DFT results

crystal; symmetry; case; functional; remark; result; lab value
chalcopyrite CdSiAs2; I-42d; -; mBJ; -; calculated difference between the lowest direct gap and the fundamental band gap in mBJ 0.00 eV; -
Mg2B2O5; P21/c; -; r2SCAN; -; "crystal density 2.92 g/cm3; decomposition energy (negative if stable) -17 meV atom⁻¹; cohesive energy 6.18 eV per atom"; density = 2.91 g/cm³ (suanite)
LaSr2SbO6; P21/c; (1 1 1) face; r2SCAN; -; γ_surf 1.0 J m-2; -
Bi4Pt4Ba3; Immm; -; r²SCAN+rVV10; -; "shear modulus of elasticity 16 GPa; modulus of elasticity in tension 46 GPa"; -
V4MgS8; F-43m; -; r2SCAN; -; magnetic moment per atom 0.5 μB per atom; -
GaV6C4; Cmcm; -; r2SCAN; -; "shear modulus of elasticity 145 GPa; modulus of elasticity in tension 364 GPa"; -
Nb2Ca3O8; R-3m; -; r²SCANh; -; "optical permittivity ε_opt 3.39; lowest zone-center optical phonon frequency -89 1/cm; highest Γ-point phonon frequency including LO–TO splitting 964 1/cm"; -
RaAl2O4; P6322; -; r2SCAN; -; "shear modulus of elasticity 48 GPa; modulus of elasticity in tension 124 GPa"; -
Ga3Ba12O5; Ia-3d; -; HSE06+D3; -; "crystal density 4.99 g/cm3; decomposition energy (negative if stable) 113 meV atom⁻¹"; -
Ta3TiB8; P6/mmm; -; r2SCAN; -; "crystal density 10.46 g/cm3; decomposition energy (negative if stable) 39 meV atom⁻¹; cohesive energy 7.31 eV per atom; electronic density of states at the Fermi level N(E_F) 0.25 per eV per atom"; -
kusachiite (CuBi2O4); -; -; r²SCAN+rVV10; -; magnetic moment per atom 0.0 μB per atom; -
Ni4V2O9; P-3c1; -; r²SCAN+U; -; "crystal density 5.48 g/cm3; decomposition energy (negative if stable) 70 meV atom⁻¹"; -
CaCu5-type SrCu5; P6/mmm; (30-31) surface; r2SCAN; -; γ_surf 1.1 J m-2; -
Ru2Ni5; C2/c; -; r2SCAN; -; V/N 11 Å3/atom; -
wurtzite MgS; -; -; r²SCAN+rVV10; -; "crystal density 2.08 g/cm3; cohesive energy 4.10 eV per atom"; "MgS (Fm-3m): cohesive energy = 739 kJ/mol (heats of formation); MgS (NaCl type, Fm-3m): density = 2.66 g/cm³"
TbCu3S3; R-3; (0001) surface; r2SCAN; 4f levels left out; ionization energy 4.4 eV; -
InSe2; C2/m; -; an independent-particle absorption spectrum (r²SCAN, shifted to HSE06's gap); -; "calculated absorption onset relative to the band gap 0.82 eV; refractive-index anisotropy at 589 nm 0.418; n at 589 nm 3.62"; -
Zr4InN3; P63/mmc; -; r2SCAN; -; "crystal density 7.36 g/cm3; decomposition energy (negative if stable) -3 meV atom⁻¹; cohesive energy 6.53 eV per atom; electronic density of states at the Fermi level N(E_F) 0.25 per eV per atom"; -
AlYSe3; R3m; -; r²SCAN+rVV10; -; calculated direct gap E_g^dir 1.48 eV; -
BaSeF; Cmce; temperature: 300; r2SCAN; -; r2SCAN BTE lattice thermal conductivity along c at 300 K 1.84 W m-1 K-1; -
Co5Ru2Si; Pbam; -; r2SCAN; -; "shear modulus of elasticity 85 GPa; modulus of elasticity in tension 225 GPa"; -
ZnHgCa2S4; I-42m; (1 0 1) face; r²SCAN+rVV10; -; γ_surf 0.5 J m-2; -
PbTi2Si3; Pmmn; -; r2SCAN; -; calculated energy gap 0.0 eV; -
SrBa2SeO6; Fm-3m; -; HSE06; -; "BTE-calculated a-axis lattice thermal conductivity κ_L at T = 300 K at the HSE06 level 2.58 W m-1 K-1; lattice thermal conductivity along the b axis at 300 K from the Boltzmann transport equation with HSE06 2.58 W m-1 K-1; c-axis lattice thermal conductivity at 300 K from the Boltzmann transport equation with HSE06 2.58 W m-1 K-1; HSE06 BTE mean free path Λ_50 at 50% thermal conductivity accumulation at 300 K 3.9 nm; average lattice thermal conductivity without isotope scattering at 300 K from the Boltzmann transport equation using HSE06 2.61 W m-1 K-1; four-phonon scattering fraction for heat-carrying phonons at 300 K (BTE, HSE06) 30.0 %"; -